DFT results

Q: What does TASK give for the (100) face of CaMgP (calcium magnesium phosphide) (I4/mmm) (10.2 Å film)?
A: The workfunction is 2.93 eV.

Task: estimate the DFT-HSE06 result for the (001) LiTiSi$_{2}$O$_{6}$ clinopyroxene surface (C2/c) (7.4 Å film).
Answer: electron affinity χ 3.85 eV

Task: estimate the DFT-r2SCAN result for the (10$\bar{1}$1) intermetallic MgZr$_{2}$ surface (C2/m) (10.9 Å film).
Answer: E$_{surf}$ 1.45 J/m2

Task: estimate the rev-vdW-DF2 result for CaBi$_{2}$O$_{4}$ (calcium bismuth oxide) (R$\bar{3}$m).
Answer: cell volume per atom 18.6 Å3/atom

Task: estimate the DFT-r2SCAN result for lithium substituting for titanium in B2 TiCo (1 in 16).
Answer: cell length a 2.978 Å, doped-site bond distance d$_{avg}$, averaged over the 8 nearest neighbours 2.641 Å and relative change in mean atomic volume -1.008 %

Q: What does DFT (LDA) give for a neutral niobium-site vacancy (next to 6 Se) in NbMoSSe$_{3}$ (Pmm2) (24-atom cell) (remark: doubtful: the cell, or its vacuum, may be too small for this result)?
A: The DOS near E$_{F}$ (about ±0.4 eV) is 0.425 states/eV per atom.

Q: What does DFT-r2SCAN give for Ca$_{4}$Rh$_{3}$H$_{12}$ (calcium rhodium hydride) (Im$\bar{3}$m)?
A: The cell length a is 7.253 Å.

Q: What does DFT-r2SCAN give for the (100) face of LaCoO$_{3}$ (lanthanum cobalt oxide) (Pnma) (10.6 Å film)?
A: The workfunction is 5.01 eV.

Q: What does DFT-HSE06 give for the (110) intermetallic MgScZnIn surface (F$\bar{4}$3m) (21.6 Å film)?
A: The workfunction is 4.16 eV.

Q: What does HSE12s give for the (001) intermetallic Pd$_{6}$CuGa$_{5}$ surface (P2/m) (12.3 Å film)?
A: The DOS near E$_{F}$ (about ±0.2 eV) is 0.350 states/eV per atom.

Task: estimate the DFT-r2SCAN result for the (110) intermetallic VWMoRu surface (F$\bar{4}$3m) (6.5 Å film).
Answer: E$_{surf}$ 2.97 J/m2

Q: What does PET-MAD-S 1.6+D3(BJ) (machine-learned potential) give for Sc$_{3}$Ag$_{3}$Te$_{4}$Se$_{2}$ (C2/m)?
A: The shear modulus (VRH average) is 18.81 GPa, the Young's modulus (Voigt–Reuss–Hill average) is 51.09 GPa, the highest Gamma-point phonon wavenumber of the calculated cell is 251.7 1/cm, the energy relative to the composition-weighted average of ScAgTe$_{2}$ and ScAgSe$_{2}$ in their P$\bar{3}$m1 forms is 3.149 meV per atom, the ν$_{H}$ is 0.358 and the polycrystalline longitudinal elastic wave velocity v$_{l}$ is 3.644 km/s.